{"compound": "BaLa5Se6", "space_group": "C2/m", "method": "r2SCAN+rVV10", "theoretical energy band gap [eV]": 0.00}
{"compound": "CeIBr", "space_group": "No. 194", "method": "HSE06 hybrid DFT", "theoretical energy band gap [eV]": 0.00}